Task: estimate the GGA-PBEsol result for SiCO4 [P2] (-3.6% biaxial strain in the (010) plane) (remark: doubtful).
Answer: orientationally averaged effective hole mass (harmonic average) 3.209 m0 and strain energy 21.77 meV per atom

Task: estimate the PBE0 result for GeZrO3 [No. 221] (using the SnZrO3 cell parameters).
Answer: calculated energy gap 3.1 eV

Q: What does GGA-PBE give for TaPb2ScO6 [No. 25]?
A: The E_f is -2.4 eV atom⁻¹.

Q: What does PW91 give for SnSi5C6 [P3m1] (at 3 GPa)?
A: The orientationally averaged effective hole mass (harmonic average) is 0.621 m0.

Task: estimate the GGA-PBEsol result for ScLuYLaO6 [No. 146].
Answer: E_f -3.5 eV atom⁻¹

Task: estimate the PET-MAD-S 1.6 (machine-learned potential) result for V2C [P-3m1].
Answer: E_f -0.6 eV atom⁻¹
When V2C (phase not stated) is measured, the formation enthalpy is -35.4 kcal/mol (298 K).

Task: estimate the SevenNet-l3i5 (machine-learned potential) result for TiZrSr2O6 [No. 99].
Answer: E_f -3.2 eV atom⁻¹

Q: What does PBE+D3(BJ) give for HfAl2ZnO6 [No. 164]?
A: The lowest zone-centre optic mode frequency (negative when imaginary) is 47.70 cm^-1.

Task: estimate the GFN1-xTB (tight binding) result for MoWS2Se2 [No. 8] (+0.75% biaxial strain parallel to (100)) (remark: doubtful: it relaxed to a cell whose proportions differ from the given one's by over 8%).
Answer: orientationally averaged effective hole mass (harmonic average) 0.867 m0, strain energy 1.244 meV per atom and mean in-plane stress σ∥ (positive = tensile) 1.438 GPa

Task: estimate the LDA result for MgAl2ZrO6 [R32].
Answer: volume per atom 9 Å³/atom

Q: What does PET-OMAD-S (machine-learned potential) give for ZnCTe2 [R3m] (remark: doubtful: it includes the strain energy of another functional's geometry)?
A: The E_f is 0.7 eV atom⁻¹.

Task: estimate the HSE03 result for GaIn3Te2Se2 [No. 156] (uniaxial [1-100] strain of -0.5%).
Answer: calculated lowest direct band-gap energy E_dir 0.701 eV

Task: estimate the r²SCAN result for Na6SiWO8 [P2] (+0.5% biaxial strain in the (100) plane).
Answer: calculated lowest direct band-gap energy E_dir 3.431 eV

Task: estimate the LDA result for CoNi4Si10 [I4/m].
Answer: bulk elastic modulus 173 GPa

Task: estimate the r²SCAN result for SnSiC2 [No. 156].
Answer: calculated lowest direct band-gap energy E_dir 1.988 eV

Q: What does PET-OMAD-S (machine-learned potential) give for Ti7ZrSi8 [No. 47]?
A: The E_f is -0.6 eV atom⁻¹.